DFT results

Within HSE06 on r2SCAN geometries, an H atom (neighbours Zn at 1.65 Å (which has 3 O), In at 1.95 Å (5 O); nearest O at 2.47 and 2.47 Å) at interstitial H (charge -1; as H on metal; nearest metals Zn at 1.7 Å, In at 2.0 Å, Ga at 2.4 Å, Zn at 3.0 Å and Ga at 3.1 Å) in amorphous InGaZnO4 generated with a cooling rate of 3 K/ps (remark: such values missed their lab check, which had only other elements; a learned potential made the glass; usually not the lowest form at this charge) is found to have a C_Q(²H) of 0.065 MHz and an EFG asymmetry parameter η of 0.34.